First-principles data

1. Gd,Ta-codoped polar orthorhombic ZrO2 (Pca2₁) with 6.25% Gd and 6.25% Ta on the cation sites, stress-free, one quasi-random Zr28Gd2Ta2O64 cell, single domain, axis 1 the long one and 3 along the polarization as counted from fluorite: r2SCAN+rVV10 (remark: not checked against measurements) elastic constant C44 85 GPa, elastic constant C55 86 GPa, elastic constant C66 122 GPa
2. *CH3F → *CH3 + *F over Cu(111): optB88-vdW//rev-vdW-DF2 (remark: not checked against measurements) reaction energy (each species adsorbed separately) -0.23 eV
3. the gas-phase dissociative ionization e⁻ + LaCl2(NMe2) → LaCl2 + NMe2⁺ + 2 e⁻: r2SCAN-D4//ωB97X-D3(BJ) (remark: not checked against measurements; a ground state's spin is unsure; the ion is taken intact, though it has a lower isomer) thermochemical threshold energy at 0 K 12.09 eV
4. (Nb, N) co-substituted perovskite CaTiO3 (1 Nb on Ti sites and 1 N on O sites per 8 formula units), lowest arrangement found, stress-free, space group P1, pseudocubic axes a ≤ b ≤ c, single domain at 0 K and fixed strain: r2SCAN+rVV10 with PBEsol's Born charges and ε∞ (remark: this method missed its lab check; functionals disagree on how polar it is; the cell is polar, so this may be a frozen ferroelectric's response; r2SCAN+rVV10 overestimates undoped CaTiO3's permittivity) mean static permittivity 152, static permittivity along a 162, static permittivity along b 183, static permittivity along c 111
5. gas-phase DEA channel FeI(CO) + e⁻ → FeI⁻ + CO: PBE0-D3(BJ)//ωB97X-D3(BJ) (remark: not checked against measurements) thermochemical threshold energy at 0 K 0.15 eV
6. Ge(110) with a monolayer of H (one on each outermost Ge atom), etch step (*Ge)(*GeH)GeF2 + HF(g) + H2O(g) → (*Ge)GeF3 + *GeH2 + H2O(g) (HF breaking the Ge-Ge chain bond, with H2O as the proton's relay; once the site has reacted with 1 HF), 1.36 nm² cell: r2SCAN+rVV10 (remark: this method missed its lab check on barriers) activation barrier (from the adsorbed state) 1.58 eV, transition-state energy (relative to the separated reactants) 0.60 eV, reverse barrier (from the adsorbed products) 0.86 eV
7. Al(CH3)3Cl* → Al(CH3)3* + Cl* on Al/Sc-terminated Al3Sc(111): r2SCAN+rVV10//rev-vdW-DF2 (remark: the same calculation in rev-vdW-DF2 missed its lab check; an adsorbate has partly split; the path may rise further; only an estimate, as no saddle converged) activation barrier from the adsorbed reactant 0.11 eV
8. clean Si(111)-2×2 with adatoms, band of the Si-Si stretch of SiH2 bonded to C and Si (mixed with the motion of the slab's own bonds; one mode per cell) at the reacting site after the step SiH3CH3(g) → SiH2CH3* + H* (at an adatom and the nearest rest atom (bare Si and bare Si)), 1.5 nm² cell: PBEsol (remark: not checked against measurements; the product may have lower forms; rough, from few k-points) infrared intensity (per cell, summed over both in-plane directions) 0.0 km/mol